{"compound": "amorphous InGaZnO4 surface at a coverage of 6.9 OH per nm²", "system": "surface O atom (bonded to Zn and Ga, and to C of the adsorbate; 0.4 Å below the adsorbate-free surface's top heavy atom) beside intact adsorbed CF2, adsorbed at a surface density of 0.86 × 10¹⁴ per cm²", "method": "r2SCAN+rVV10", "remark": "one small patch, and a learned potential made the glass; the surface is metastable, as it has a lower form; a bond of the surface opens", "r(O-Zn) [angstrom]": 1.96, "r(O-Ga) [angstrom]": 2.08, "bond length between surface O and adsorbate C [angstrom]": 1.38}
{"compound": "elementary step CO2* + * → CO* + O* on Mo(321)", "method": "r2SCAN+rVV10//rev-vdW-DF2", "remark": "not checked against measurements", "reaction energy at infinite separation of the adsorbed species [eV]": -1.28}
{"compound": "SiOCH model surface of methylated a-SiO2 (2.8 Si-CH3/nm², 1.4 OH/nm²)", "system": "reaction [C5H8O2]H* + RuO4 → [C5H8O2]ORuO2(OH)* at a full inhibitor layer of pivalic acid (bound by tBuCOOH + OH* → C5H9O2* + H2O; 0.7 per nm²), 1.45 nm² periodic slab model", "method": "ωB97M-V//r2SCAN+rVV10", "remark": "not checked against measurements; one patch of a glass that a learned potential made; the slab may have a lower form", "reaction energy to the adsorbed products, relative to the separated reactants [eV]": -2.57}
{"compound": "bare Ru(0001)", "system": "reaction [C5H7O2]* + HfCp2Cl2 → Cl* + [C5H7O2]Hf(C5H5)2Cl* (HfCp2Cl2 = dichlorobis(cyclopentadienyl)hafnium) at a full inhibitor layer of acetylacetone (enol) (bound by Hacac → C5H7O2* + ½ H2; 2.5 per nm²), 1.57 nm² cell", "method": "optB88-vdW//r2SCAN+rVV10", "remark": "not checked against measurements; an unconfirmed saddle", "TS energy relative to separated reactants [eV]": -0.03, "ETS − EIS, with the adsorbed state as initial state (IS) [eV]": 1.09}
{"compound": "tetragonal WSi2", "space_group": "I4/mmm", "system": "free-standing wire, 1.26 nm across and running along [110],, W14Si28 per period, 42 atoms in total", "method": "PBEsol on rescaled r2SCAN geometries", "remark": "not checked against measurements", "per-atom excess energy E_exc vs. bulk (0 K) [eV atom⁻¹]": 0.728, "energy relative to bulk, normalised to the nominal surface area (T = 0 K) [J m-2]": 2.74}
{"compound": "tetragonal LaNiAsO", "space_group": "P4/nmm", "system": "structure optimized with r2SCAN", "method": "LAK", "ρλ along the a axis at constant λ [×10⁻¹⁶ Ω m²]": 11.7, "ρλ along the c axis at constant λ [×10⁻¹⁶ Ω m²]": 2000, "ρλ (constant λ, from direction-averaged σ) [×10⁻¹⁶ Ω m²]": 17.5}
{"compound": "Si(100)(2×1)-H, one H atop each dimer atom", "system": "etch step (*Si)2(*SiH)SiH + HF(g) + HF(g) → (*Si)2(*SiH)SiF + HF(g) + H2(g) (HF replacing H, with a second HF as the proton's relay), in-plane supercell area: 1.18 nm2", "method": "r2SCAN+rVV10", "zero-point correction to the activation barrier from the adsorbed state [eV]": -0.11, "ZPE correction to the transition-state energy (vs. separated reactants) [eV]": 0.01, "ZPE correction to the coadsorption energy of the two reactant molecules before reaction [eV]": 0.12, "ZPE(separated products) − ZPE(separated reactants) [eV]": -0.12}
{"compound": "non-crystalline In-Ga oxide of metal composition In:Ga = 3:1", "system": "In atom (bonded to 5 O and 1 H; to 5 O without the defect; 1.97 Å from the defect) at an O vacancy holding one H (charge +1; as H on metal; the missing O was bonded to 3 In and 1 Ga; nearest metals In at 2.0 Å, In at 2.2 Å, In at 2.3 Å, Ga at 2.9 Å and In at 3.7 Å)", "method": "LAK on r2SCAN geometries", "remark": "such values missed their lab check, which had only other elements; a learned potential made the glass", "¹¹⁵In quadrupole coupling C_Q (eQV_zz/h) [MHz]": 197}
{"compound": "t-HfO2 (001) slab in vacuum (P42/nmc, 6 cation layers)", "system": "indices w.r.t. 3.6×3.6×5.2 Å cell, 1×2 in-plane repeat, clean", "method": "r2SCAN+rVV10", "remark": "the same calculation in HSE06 missed its lab check; it may have no barrier to the lower form; only metastable; the k-mesh can miss a band edge", "E_vac − E_VBM(bulk) averaged over both surfaces [eV]": 8.32}
{"compound": "atomic H coadsorbed with 11.6 preadsorbed F atoms per nm² on Ir(111)", "system": "periodic surface cell of 1.03 square nanometres", "method": "RPBE//rev-vdW-DF2", "remark": "the same calculation in rev-vdW-DF2 missed its lab check on clean surfaces", "formation energy with H2(g) as the reference state [eV]": -0.28, "coverage-induced change in adsorption energy from the clean surface (positive if weaker) [eV]": 0.10}